Calculated properties

| formula | symmetry | system | functional | remark | result |
|---|---|---|---|---|---|
| InGaSe3 | R32 | Al substituting for Ga, 1 in 6 | PBEsol | - | substitution energy -1.0 eV |
| MoSeTe | P-3m1 | sheet, 2 layers | PET-OMAD-S+D3(BJ) (machine-learned potential) | - | cleavage energy 1.0 J/m2 |
| C₃GeSi₄ | Cm | (010) slab, film 4.8 angstroms in thickness | r2SCAN | - | density of states within about 0.2 eV of the Fermi level 0.252 states/eV per atom |
| Ruddlesden-Popper Ba₂O₄Pb | - | (001) slab, film 19.9 angstroms in thickness | PBE+D3(BJ) | - | electron affinity 2.6 eV |
| PbGeBr2I2 | P2/m | sheet, 3 layers | HSE03 | - | calculated smallest direct gap 2.615 eV |
| InGa₄P₅ (indium gallium phosphide) | R3m | (11-20) slab, film 7.8 angstroms in thickness | PBEsol | - | ionization energy 5.3 eV |
| AsClTi | - | neutral Ti-on-Cl antisite (TiCl) in a sheet, 36-site supercell | PBEsol | - | calculated gap between filled and empty levels 0.000 eV |
| Lu₂LaIn₅Ga₄ intermetallic | Pmm2 | - | revPBE | - | density of states within about 0.4 eV of the Fermi level 0.416 states/eV per atom |
| Bi₂SSe₂ | R-3m | - | LDA | doubtful: the gap is so narrow that the bands may be crossed or inverted | calculated smallest direct gap 0.018 eV |
| Al₂AsSb | R3m | (11-20) slab, film 4.2 angstroms in thickness | HSE06@PBE | - | electron affinity 3.4 eV |
| Ti3MoSi2C6 | C2 | - | r2SCAN+D3(BJ) | doubtful: it includes the strain energy of another functional's geometry | energy of formation -0.1 eV/atom |
| AsIMg₂ | R3m | (11-20) slab, film 8.8 angstroms in thickness | PBE+D3(BJ) | - | calculated band gap 1.4 eV |